Simulation summary

Task: estimate the transition-state theory on optB88-vdW//r2SCAN+rVV10 result for the reaction Hf(NMe2)4 → HfC8H24N4(H)* (in which the surface's O-H bond parts, with what it took from the surface in brackets; Hf(NMe2)4 = tetrakis(dimethylamido)hafnium) at a full inhibitor layer of p-toluidine (bound by toluidine + OH* → C7H8N* + H2O; 4.2 per nm²), less one molecule per cell, on a-HfO$_2$ with a surface OH coverage of 6.7 per nm² (supercell area 1.19 nm², p$_{gas}$ = 10 Pa) (remark: not checked against measurements; one patch of a glass that a learned potential made; the product can fall back, so it assumes a further step that takes 1 s; with estimated vibrations).
Answer: base-10 logarithm of the per-site net rate in s⁻¹ at 150 °C, assuming no competing reactions -8.7, base-10 logarithm of the per-site net rate in s⁻¹ at 250 °C, assuming no competing reactions -11.0 and base-10 logarithm of the per-site net rate in s⁻¹ at 350 °C, assuming no competing reactions -12.6

Task: estimate the transition-state theory on rev-vdW-DF2//r2SCAN+rVV10 result for the reaction [C2H5S]* + Ru(tmm)(CO)3 → [C2H5S]Ru(tmm)(CO)2* + CO (Ru(tmm)(CO)3 = tricarbonyl(trimethylenemethane)ruthenium) at a full inhibitor layer of diethyl sulfide (bound by Et2S → C2H5S* + C2H5*; 2.2 per nm²) on bare TiN(100) surface (supercell area 1.78 nm², p$_{gas}$ = 10 Pa) (remark: not checked against measurements; a higher saddle may lie on the way; an unconfirmed saddle; other bonds change too; with estimated vibrations).
Answer: log10 of the backward rate constant (s⁻¹) at 250 °C 2.7

Q: What does rev-vdW-DF2//r2SCAN+rVV10 give for the reaction [C6H5O]* + MoCl5 → Cl* + [C6H5O]MoCl4 at a full inhibitor layer of phenol (bound by phenol + OH* → C6H5O* + H2O; 4.1 per nm²), less one molecule per cell, on amorphous SiO2 with 4.1 OH per nm² (1.45 nm² cell) (remark: not checked against measurements; an unconfirmed saddle; one patch of a glass that a learned potential made; the slab has a lower form)?
A: The transition-state level, with the zero of energy at the separated reactants is 0.93 eV and the ΔE‡ (from the adsorbed state) is 1.54 eV.

Task: estimate the transition-state theory on rev-vdW-DF2//r2SCAN+rVV10 result for the reaction Si2Cl6 → Si(SiCl3)Cl2* + Cl* at a full inhibitor layer of (dimethylamino)trimethylsilane (bound by SiMe3(NMe2) → SiC5H14N* + ½ H2; 2.0 per nm²) on W (110), bare (supercell area 1.48 nm², p$_{gas}$ = 10 Pa) (remark: not checked against measurements; from a constrained structure, not a true saddle; other bonds change too; the inhibitors move aside, over an unknown barrier; the top may be a constrained point on the way into the layer; with estimated vibrations).
Answer: base-10 logarithm of the per-site net rate in s⁻¹ at 250 °C, assuming no competing reactions -6.7, base-10 logarithm of the per-site net rate in s⁻¹ at 400 °C, assuming no competing reactions -5.2 and base-10 logarithm of the per-site net rate in s⁻¹ at 550 °C, assuming no competing reactions -4.3